First-principles data

[DFT-r2SCAN] Ti3MnRh2 [P4/mmm], Ti-site W (W(Ti)) (14-fold site), 1/12 substitution: substitution energy E_sub = 1.7 eV
[PET-OMAD-S (machine-learned potential)] BaAu2AgGa [I-4m2]: second-order elastic constant C44 = 15.78 GPa, Poisson's ratio (Voigt–Reuss–Hill average) = 0.414, v_L (polycrystal) = 2.866 km/s, v_t (polycrystal) = 1.100 km/s, Debye characteristic temperature from elastic data = 130.5 K
[DFT-r2SCAN] TiV4W [F-43m], vanadium-site Ta (Ta(V)), 1/16 substitution: substitution energy E_sub = 0.5 eV
[DFT-HSE06] Ni4Zn3Ge [I4/mmm], (100) surface, 5.7 Å film: DOS near E_F (about ±0.2 eV) = 0.339 states/eV per atom
[DFT-HSE06] Fe3Ir8, (100) film, roughly 8 Å in thickness, a {510} face of the cubic parent, outermost iridium substituted with rhodium: calculated electronic band gap = 0.0 eV
[TM] PtAu3 [Pmmm], (110) face, film thickness 11.6 Å (remark: doubtful: it includes the strain energy of another functional's geometry): surface formation energy = 1.4 J/m2
[N12] FePt3 [I4/mmm], (100) face, film thickness 3.9 Å (remark: doubtful: it includes the strain energy of another functional's geometry): surface formation energy = 2.2 J/m2
[DFT-r2SCAN] CdIn11Ga4As12Sb4 [Cm]: calculated electronic gap between occupied and empty levels = 0.000 eV
[DFT-PBEsol] La2YO3 [P-3m1], (11-20) face, film thickness 10.5 Å: surface formation energy = 1.4 J/m2
[DFT (LDA)] NaMnCl3 [R-3], (10-11) surface, 10.8 Å film: VBM depth below vacuum = 5.4 eV
[DFT-HSE06] Cs2AgCl7 [I4/mmm]: ΔH_f = -1.0 eV atom⁻¹
[DFT-HSE06] Sc4AuSeS2 [P2/m], neutral Se vacancy, 32-atom cell: DOS near E_F (about ±0.4 eV) = 0.467 states/eV per atom
[DFT-r2SCAN] LaRuGe [P4/nmm], (100) surface, 8.6 Å film: DOS near E_F (about ±0.2 eV) = 0.559 states/eV per atom
[DFT-HSE06] Zr2TiN [P6_3/mmc], (11-20) face, film thickness 6.3 Å: calculated electronic band gap = 0.0 eV
[DFT-PBEsol] SnSO5 [C2/c]: bulk elastic modulus = 61 GPa
[DFT-PBEsol] PtTeCl2, neutral Te-on-Pt antisite in a sheet, 32-atom cell: EA = 5.2 eV